r2SCAN gives a nearest-neighbor Sr_Hf–S_O pair in m-HfO2 (charge +4, at a 3-fold site of O, C1 symmetry, local vibrational mode: the highest of 3, mainly a stretch of O-S) (remark: its lab check passed, but had no case like this) a harmonic frequency shift Δω for ³⁴S relative to ³²S at the defect's sulfur site of -9.1 cm-1 and a ¹⁶O → ¹⁸O isotope shift of the harmonic frequency for an O atom 1.54 Å from the defect S atom of -30.9 cm-1.
r2SCAN gives a nearest-neighbor N_i–Ge_Ga pair in alpha-GaN (charge 0, Cs symmetry, local vibrational mode: the 4th highest of 5, in a phonon gap) (remark: its lab check passed, but had no case like this) a harmonic ¹⁴N → ¹⁵N isotope shift for the defect N atom of -5.4 cm-1 and a Δω_harm (¹⁴N → ¹⁵N, one N at 1.43 Å from the defect N) of -4.4 cm-1.
r2SCAN gives a nearest-neighbor H_i–Al_Hf pair in ordered Hf0.5Zr0.5O2 (space group Pc) (polar orthorhombic phase, Hf and Zr in alternate (001) planes, charge -2, C1 symmetry, local vibrational mode: the highest of 3) a H→D isotope shift of the defect's harmonic vibrational frequency of -440.5 cm-1 and a harmonic H/D frequency ratio with the defect's H replaced by D of 1.397.
r2SCAN predicts that Be on Si's site next to interstitial H in 4H-SiC (space group P63mc) (4H polytype, charge -1, nearly C3v symmetry, local vibrational mode: the highest of 4, mainly a stretch of C-H) (remark: rough, as the stretch pulls hard on its neighbours) has a H→D isotope shift of the defect's harmonic vibrational frequency of -904.7 cm-1, a harmonic H/D frequency ratio with the defect's H replaced by D of 1.374 and a ¹²C→¹³C isotope shift of the harmonic frequency for one C atom 1.07 Å from the defect's H of -7.2 cm-1.
r2SCAN gives a nearest-neighbor Ge_In–C_O pair in bixbyite In2O3 (charge +3, C1 symmetry, local vibrational mode: the 2nd highest of 4, mainly a stretch of O-C) (remark: its lab check passed, but had no case like this) a harmonic vibrational frequency shift on substituting ¹³C for the defect's ¹²C of -33.8 cm-1 and a ¹⁶O → ¹⁸O isotope shift of the harmonic frequency for an O atom 1.29 Å from the defect C atom of -24.1 cm-1.
r2SCAN gives Mg on Zn's site next to interstitial O in InGaZnO4 (space group P2/m) (Ga and Zn ordered in rows, charge +2, C1 symmetry, local vibrational mode: the only one) (remark: its lab check passed, but had no case like this) a harmonic ¹⁶O → ¹⁸O isotope shift for the defect O atom of -28.1 cm-1 and a ν_harm(¹⁸O) − ν_harm(¹⁶O) for substitution of one oxygen atom 1.45 Å from the O of the defect of -13.6 cm-1.
r2SCAN predicts that a nearest-neighbor Hf_Si–C_Si pair in low quartz (SiO2) (charge 0, C1 symmetry, local vibrational mode: the 5th highest of 5, mostly of atoms other than the defect's C, in a phonon gap) (remark: its lab check passed, but had no case like this; the structure may be metastable in r2SCAN; may lie within the host's longitudinal optical band) has a harmonic vibrational frequency shift on substituting ¹³C for the defect's ¹²C of -1.2 cm-1.
r2SCAN gives a nearest-neighbor H_i–P_Si pair in beta-Si3N4 (charge -2, C1 symmetry, local vibrational mode: the highest of 2, mainly a stretch of N-H) a H→D isotope shift of the defect's harmonic vibrational frequency of -893.3 cm-1, a harmonic H/D frequency ratio with the defect's H replaced by D of 1.368 and a harmonic wavenumber shift Δν for ¹⁵N-for-¹⁴N substitution at one nitrogen atom 1.02 Å from the defect's hydrogen of -7.3 cm-1.
r2SCAN predicts that a nearest-neighbor Va_Al–N_O pair in θ-Al2O3 (charge +3, at a 3-fold site of O, Cs symmetry, local vibrational mode: the highest of 2) (remark: its lab check passed, but had no case like this) has a harmonic ¹⁴N → ¹⁵N isotope shift for the defect N atom of -26.9 cm-1.
r2SCAN gives a nearest-neighbor C_i–B_Si pair in diamond cubic Si (space group Fd-3m) (charge 0, C2v symmetry, local vibrational mode: the 3rd highest of 4, an asymmetric Si-B-Si stretch) an isotopic shift Δν in the harmonic approximation (¹⁰B relative to ¹¹B at the B atom of the defect) of 25.9 cm-1.
r2SCAN predicts that a N_i center in B4 ZnO (charge +1, Cs symmetry, local vibrational mode: the 2nd highest of 2, mostly of atoms other than the defect's N, in a phonon gap) (remark: its lab check passed, but had no case like this) has a ¹⁶O → ¹⁸O isotope shift of the harmonic frequency for an O atom 1.26 Å from the defect N atom of -15.7 cm-1.
r2SCAN gives a nearest-neighbor H_i–B_Mg pair in MgO (space group Fm-3m) (charge +2, Cs symmetry, local vibrational mode: the 4th highest of 7, a bend or wag of H across its bond to O) an isotopic shift Δν in the harmonic approximation (¹⁰B relative to ¹¹B at the B atom of the defect) of 2.5 cm-1.